DFT results

gaseous Re(O)Me, name: methyloxorhenium | PBE0-D3(BJ)//ωB97X-D3(BJ) (remark: not checked against measurements; a ground state's spin is unsure) | adiabatic ionization energy 8.21 eV | adiabatic electron affinity 1.01 eV | anion vertical detachment energy 1.26 eV
H interstitial in amorphous In-Ga-Zn-O (In:Ga:Zn = 1:4:1), 174-atom sample no. 2, Fermi level at the conduction band minimum, against ½H2 | r²SCAN (remark: a learned potential made the glass; not checked against measurements) | formation energy at the most stable site (charge +1) -0.71 eV | formation energy at the most stable site (charge -1, counting only the hydride at -1) 0.75 eV | formation energy at the most stable site (charge -1, as a hydroxyl beside two trapped electrons) 0.09 eV
gas-phase addition Ta((CH3)3CN)(N(CH3)2)3 + BH3 → TaH(BH2NC(CH3)3)(N(CH3)2)3 | transition-state theory with Eckart tunneling on ωB97M-V//ωB97X-D3(BJ) (remark: not checked against measurements; in ωB97M-V at 300 °C it's limited by collisions, so only an upper bound; part of the path wasn't followed, so the barrier may be higher; overstated, as the saddle lies below the reactants; may be far slower at low pressure; the pair may be trapped as a complex) | log10 of the reaction probability per collision (100 °C, high-pressure limit) 0.0 | log10 of the reaction probability per collision (200 °C, high-pressure limit) 0.0 | log10 of the reaction probability per collision (300 °C, high-pressure limit) 0.0 | log10 of the reaction probability per collision (400 °C, high-pressure limit) 0.0
PtSi [Pnma], (001)-oriented surface, outer planes as cut: Pt/Si/Si/Pt at depths of 0.0/0.7/1.7/2.3 Å, axes: 5.7 × 3.6 × 6.0 Å | RPBE//rev-vdW-DF2 (remark: not checked against measurements) | work function 4.65 eV; vs experiment: PtSi (Pnma): work function = 4.97 eV
yttrium and tantalum co-doped HfO2, monoclinic P21/c polymorph, 12.5% and 12.5% of cation sites respectively, stress-free, one quasi-random Hf24Y4Ta4O64 cell | r2SCAN+rVV10 (remark: not checked against measurements) | energy relative to the polar Pca21 phase -24.8 meV per formula unit
amorphous SiOCN with 11% H (modelled as Si40O40N18C10H14), one Xe atom, at one cell's bottleneck, in a ring of 9 Si, 6 N and 3 O atoms, centred 1.75 Å from the nearest atom of the undisturbed glass, closest contact Xe to H 2.48 Å | PBE0-D3(BJ) on r2SCAN+rVV10 geometries (remark: not checked against measurements; the glass is a bond-switching model) | barrier to permeation (highest point of the easiest path through the glass, relative to the free gas) 2.13 eV | barrier to diffusion (highest point of the easiest path through the glass, relative to the lowest site) 2.56 eV
diamond cubic Si, interstitial F paired with a substitutional C impurity, charge 0, spin 1/2, about Cs symmetry, nucleus: Si with 4 Si at 2.33 to 2.39 Å, 2.39 Å from the atom with the most spin, mean of 2 alike | PBEsol on HSE06 geometries (remark: this charge is never the stable one; probably depends on the cell's size; the isotropic part lacks core polarization) | isotropic ²⁹Si hyperfine coupling a -37.8 MHz | axial ²⁹Si hyperfine coupling b (A∥ = a + 2b) -1.74 MHz
unsupported 10-cation-layer slab model of the rutile (P42/mnm) TiO2 (001) surface, 2×2 cell, with 4 H2O taken up on each face per 84 Å² cell | r2SCAN+rVV10 (remark: not checked against measurements) | surface stress along the cell's 9.17 Å edge (positive if tensile) -0.84 N/m | surface stress perpendicular to the cell's 9.17 Å edge (positive if tensile) -0.84 N/m | magnitude of the shear surface stress along the cell's 9.17 Å edge 0.01 N/m
amorphous phase of In-Ga-Zn-O with 3:1:2 cation stoichiometry, O atom (bonded to 2 In and 2 Zn; 3.89 Å from the defect) at an O vacancy holding one H (charge +1; as H on metal; the missing O was bonded to 1 In and 3 Zn; nearest metals Zn at 2.0 Å, In at 2.1 Å, Zn at 2.4 Å, Zn at 2.5 Å and Zn at 3.4 Å) | HSE06 on r2SCAN geometries (remark: such values missed their lab check; a learned potential made the glass) | quadrupole coupling C_Q of ¹⁷O 3.22 MHz
gaseous FeF(CO)4, name: tetracarbonylfluoroiron | ωB97M-V//ωB97X-D3(BJ) | ground-state spin multiplicity 2
O2 adsorbed on bare amorphous InGaZnO4, coverage 0.86 per nm², intact | rev-vdW-DF2//r2SCAN+rVV10 (remark: not checked against measurements; one small patch, and a learned potential made the glass) | adsorption energy (negative if bound) -0.19 eV
B atom adsorbed on the Al-terminated RuAl(100) surface | RPBE//rev-vdW-DF2 (remark: the same calculation in rev-vdW-DF2 missed its lab check) | formation energy (against BH3(g) and H2(g)) 0.72 eV
monoclinic ZrO2 [P2_1/c], Zr-site Na | r2SCAN with HSE06 band edges (remark: an unsure finite-size correction; the host's gap may be too narrow; the carriers probably lie mostly on the host's atoms) | transition level above valence band (-1/-3) 1.50 eV | transition level below conduction band (-1/-3) 3.70 eV
OH-terminated α-cristobalite SiO2(101) (single silanols, 4.9 nm⁻²), ordered monolayer of the silanetriol C12H12O3Si (O-H* + R-Si(OH)3 → O-Si(OH)2R* + H2O, R = biphenyl-4-yl), 2.45 molecules per nm², 1 per cell | r2SCAN+rVV10 on rev-vdW-DF2 geometries (remark: this kind of calculation missed its lab check; such changes were mostly too negative; the silanes aren't cross-linked) | change in work function on coating (the step in the vacuum level, with no band bending) -1.85 eV
β-Si3N4, N-site Sb, on the N site with 3 Si neighbours at a mean 1.74 Å, net spin 1 μB at charge -3 and 0 μB at charge -4 | DD-r2SCAN (remark: it has rearranged away from the named sites; one charge is never the lowest (negative U); an unsure charge correction) | mass-weighted displacement ΔQ between the charge states (-3/-4) 4.03 amu^½ Å | largest displacement of an atom between the charge states (-3/-4) 0.31 Å
clean W(110), reaction [C2H3O2]* + Mo(PhEt)2 → [C2H3O2]Mo(PhEt)* + PhEt (Mo(PhEt)2 = bis(ethylbenzene)molybdenum) at a full inhibitor layer of acetic acid (bound by AcOH → C2H3O2* + ½ H2; 7.4 per nm²), 1.48 nm² cell, gas at 10 Pa | transition-state theory on optB88-vdW//r2SCAN+rVV10 (remark: not checked against measurements; from a constrained structure, not a true saddle; with estimated vibrations) | log10 of the net rate per site in s⁻¹, ignoring competing reactions (150 °C) -13.7 | log10 of the net rate per site in s⁻¹, ignoring competing reactions (250 °C) -11.6 | log10 of the net rate per site in s⁻¹, ignoring competing reactions (350 °C) -10.2